Computed values

When the V3Sb/ZnO (10-10) contact is calculated with r2SCAN with HSE06 band edges (remark: this method failed its lab check), the electron barrier is -0.16 eV and the hole barrier is 2.66 eV.

When the TiCu/Ge (001) contact is calculated with r2SCAN with HSE06 band edges (remark: this method failed its lab check), the electron barrier is 0.47 eV and the hole barrier is 0.18 eV.

When the NbSn2/GaP (110) contact is calculated with r2SCAN with HSE06 band edges (remark: this method failed its lab check), the electron barrier is 1.29 eV and the hole barrier is 0.94 eV.

When a cubic ScPd3 (110) contact on hexagonal K3Sb (10-10) is calculated with r2SCAN+rVV10 with HSE06 band edges (remark: this method failed a lab check: a barrier's change between two metals on one substrate), the electron barrier is 0.05 eV and the hole barrier is 0.82 eV.

We ran r2SCAN+rVV10 with HSE06 band edges on a ZrSi2-type HfGe2 (010) contact on rhombohedral MoS2 (0001) (remark: this method failed a lab check: a barrier's change between two metals on one substrate) and found that its electron barrier is 0.40 eV and its hole barrier is 1.01 eV.

We ran r2SCAN+rVV10 with HSE06 band edges on a hexagonal Nb4AlC3 (0001) contact on cubic IrP3 (110) (remark: this method failed a lab check: a barrier's change between two metals on one substrate) and found that its electron barrier is 0.99 eV and its hole barrier is -0.30 eV.

We ran r2SCAN with HSE06 band edges on the YC2/BP (110) contact (remark: this method failed its lab check) and found that its electron barrier is 1.43 eV and its hole barrier is 0.51 eV.

We ran r2SCAN+rVV10 with HSE06 band edges on a L10 MnPt (110) contact on rhombohedral RbDyS2 (0001) (remark: this method failed a lab check: a barrier's change between two metals on one substrate; 4f levels left out) and found that its electron barrier is 2.86 eV and its hole barrier is 0.28 eV.